Pb4SnSe4Te (space group R3m) / MACE-MPA-0 (machine-learned potential) / B0: 41 GPa
HfPt3Se4Te4 (space group P3m1), sheet, 2 layers / DFT-LDA (remark: doubtful: the gap is so narrow that the bands may be crossed or inverted) / calculated energy band gap: 0.0 eV
marcasite-type osmium diphosphide, neutral osmium-on-phosphorus antisite, 24-atom cell / PBE0 (remark: doubtful: the moment doesn't fit the electron count, so bands are partly filled on this k-mesh) / calculated HOMO-LUMO gap: 0.000 eV / net spin magnetic moment per cell: 1.25 Bohr magnetons / maximum spin magnetic moment on a single atom: 0.990 Bohr magnetons
ScGaAlInO6 (space group R3) / SevenNet-l3i5 (machine-learned potential) / G_Hill: 77.54 GPa / isotropic Young's modulus in the Voigt–Reuss–Hill (VRH) scheme: 201.6 GPa / c11: 321.4 GPa / c12: 155.4 GPa / c13: 93.56 GPa / c33: 228.3 GPa
ZrGeO4 (space group I-4m2), (100) surface, 7.7 Å film / HSEsol / CBM depth below vacuum: 3.6 eV
TiIrSi2 (space group P21/m) / DFT-LDA / DOS near EF (about ±0.2 eV): 0.536 states/eV per atom
MgSnCS (space group R3m), (11-20) surface, 5.7 Å film / GGA-PBEsol / surface energy γ: -0.2 J/m²
Be4ReGa (space group F-43m), neutral hydrogen interstitial, 24-atom cell / GGA-PBE / DOS near EF (about ±0.4 eV): 0.449 states/eV per atom
Ga4N3Cl3 (space group Cm) / GLLB-SC / average electron effective mass: 0.32 m0
Ge5Si (space group P21), neutral Ge vacancy (site 2 of 4), 24-atom cell, Ge-rich / optB88-vdW (remark: doubtful: it includes the strain energy of another functional's geometry) / formation energy E_f: 1.9 eV
SbVC2 (space group R3m), two-dimensional crystal, 1 layer / PBE+D3(BJ) (remark: doubtful) / CBM depth below vacuum: 5.3 eV
orthorhombic platinum silicide, (010) surface, 5.4 Å film / GGA-PBEsol / work function: 4.9 eV; vs observed: PtSi (Pnma): work function = 4.97 eV